According to hybrid DFT (HSE06), the complex formed by a Zn-for-Al substitution and a C-for-O substitution in alpha-Al2O3 (charge +2, spin 1/2, about C1 symmetry, nucleus: O with 1 C at 1.41 Å and 2 Al at 1.88 to 1.98 Å, 1.41 Å from the atom with the most spin) has a ¹⁷O hyperfine coupling (Axx + Ayy + Azz)/3 of -10.3 MHz, an anisotropic ¹⁷O hyperfine coupling constant b (A∥ = a + 2b) of -15.5 MHz, a nuclear quadrupole coupling constant of ¹⁷O of -7.92 MHz, an asymmetry parameter of the electric-field-gradient (EFG) tensor of 0.14, a site spin magnetisation (Voronoi-cell integration) of 0.080 electrons and an integrated s spin density inside the atomic PAW sphere of 0.001 electrons.